Computed values

Calculations on Na(Zr) (7-fold site) in hexagonal Zr5InPb3 (space group P6_3/mcm) (1 in 20) with r²SCAN yield a density of states within about 0.4 eV of the Fermi energy of 0.666 states/eV per atom. Calculations on Si substituting for Al in LaAlGe (space group P63/mmc) (1 in 12) with r²SCAN yield a density of states within about 0.4 eV of the Fermi energy of 0.425 states/eV per atom. Calculations on Au(Rh) (site 1 of 2) in cubic Ti6Rh7Al16 (space group Fm-3m) (1 in 7) with PBEsol yield a density of states within about 0.4 eV of the Fermi energy of 0.432 states/eV per atom. With PBEsol, we obtain for Ni substituting for Co in Mo2IrCo (space group P4/mmm) (1 in 8) a density of states within about 0.4 eV of the Fermi energy of 0.784 states/eV per atom. With PBEsol, we obtain for Br(Se) (site 2 of 4) in monoclinic Ti3Te2Se2 (space group Pm) (25% Br) a density of states within about 0.4 eV of the Fermi energy of 0.634 states/eV per atom. With AM05, we obtain for Ca2CuO3 (space group Immm) a density of states within about 0.4 eV of the Fermi energy of 0.126 states/eV per atom. With r²SCAN, we obtain for a neutral Cu-on-As antisite in CaCu6As2 (space group P4/mmm) (36-atom cell) a density of states within about 0.4 eV of the Fermi energy of 0.300 states/eV per atom. With BEEF-vdW, we obtain for neutral V(W) (next to 4 Ta and 4 W) in cubic TiTaW2 (space group F-43m) (32-atom cell) a density of states within about 0.4 eV of the Fermi energy of 1.027 states/eV per atom. With HSE06, we obtain for monoclinic CoPdAs6 (space group C2/m) (remark: doubtful) a density of states within about 0.4 eV of the Fermi energy of 0.295 states/eV per atom. With HSE06, we obtain for a neutral Rh vacancy (next to 6 Ga, 6 Rh and 2 Sc) in ScRh6Ga5 (space group C2/m) (36-atom cell) a density of states within about 0.4 eV of the Fermi energy of 0.219 states/eV per atom. With HSE06, we obtain for tetragonal AgGa2Se4 (space group P-42m) a density of states within about 0.4 eV of the Fermi energy of 0.375 states/eV per atom. With LDA, we obtain for Cd(Ag) in tetragonal La2RuAgC (space group P4/mmm) (1 in 6) a density of states within about 0.4 eV of the Fermi energy of 0.559 states/eV per atom.